DFT-LDA predicts that CaCuO2 (P4/mmm) has a lowest zone-center optical phonon frequency (negative if imaginary) of 135.6 1/cm.
mBEEF predicts that GdSnN (P4/nmm) has a total magnetic moment per atom of 2.20 μ_B/atom.
r2SCAN meta-GGA predicts that ScNaSSe (R3m) has an E_form of -1.83 eV atom⁻¹.
PBEsol+DMFT predicts that HfMoCu (P4/nmm) has a largest lasting magnetic moment of any d shell in the paramagnetic regime of 0.051 μ_B, a max. d-shell μ_inst of 1.738 μ_B and a quasi-particle mass in units of the bare band mass of 1.031.
r2SCAN meta-GGA predicts that Li₂HgBr₂I₂ (P1) has an E_form of -1.20 eV atom⁻¹.
HSE06 hybrid DFT predicts that Zn4SeS2Te (I-4) (+2% biaxial strain in the (100) plane, other dimensions held) has a calculated bandgap of 2.41 eV.
optB86b-vdW predicts that BaSrCa₄La₂Ni₂ (I4/mmm) has a calculated bandgap of 0.00 eV.
HSE06+D3(BJ) gives BiRhI6 (C2) (-0.75% uniaxial strain along [100]) a calculated bandgap of 1.78 eV.
r2SCAN meta-GGA gives Lu5In (P4/mmm) (on the lattice of Y5In) (remark: without LO-TO splitting) a highest optical phonon frequency at Γ of 106 1/cm.
HSE06 hybrid DFT predicts that Mn₂B₂Si (Cmmm) has a volume per atom of 8.2 Å3/atom.
AM05 predicts that NbMnPt₂ (I4/mmm) (remark: not the ground state) has a density of states within about 0.2 eV of the Fermi energy of 0.660 states/eV per atom, a mean Fermi velocity ⟨vF⟩ of 4.268 10⁵ m/s, a spin polarization near EF of -33.68 % and a largest single-site spin moment (m_max) of 3.032 μ_B.
GGA-PBEsol predicts that GaAl₃BAs₅ (R3m) has a C33 of 167.8 GPa, a C44 of 38.57 GPa, a ν_VRH of 0.265, a Vickers hardness (empirical model) of 6.506 GPa, a speed of sound (longitudinal, polycrystalline) of 5.634 km s⁻¹ and a polycrystalline shear wave velocity of 3.185 km s⁻¹.
GGA-PBEsol predicts that MgIn2GeN4 (I-4) has a Debye temperature (elastic) of 473.7 K.
GGA-PBEsol gives Pb₇SnSe₈ (Fm3̄m) a calculated bandgap of 0.00 eV.
HSE06 hybrid DFT gives MgSc₃Co₂ (P4/mmm) a calculated bandgap of 0.00 eV.
HSE06 hybrid DFT predicts that SrIn2SnO6 (R3) (on the lattice of CaIn2SnO6) has a calculated bandgap of 3.27 eV.